{"compound": "bare Pt(111) surface relative to amorphous SiO2 with 4.1 OH nm⁻²", "system": "initial uptake of tricarbonyl(trimethylenemethane)ruthenium after the inhibitor (dimethylamino)trimethylsilane (100 Pa; a layer with a one-molecule gap in each cell wherever it stays), precursor gas at 10 Pa", "method": "transition-state theory on optB88-vdW//r2SCAN+rVV10 (no better than guessing on published processes)", "remark": "r2SCAN+rVV10 missed its lab check on sticking probabilities; first steps on ideal surfaces, not a film's selectivity; one patch of a glass that a learned potential made; the reference surface relaxed to a lower form; the slab has a lower form; this approach missed its lab check on selectivity; uptake on Pt(111) may be too high; uptake on SiO2 is rough", "log10 of the uptake selectivity for Pt(111) over SiO2 (ratio of rates) at 150 °C": 15.8}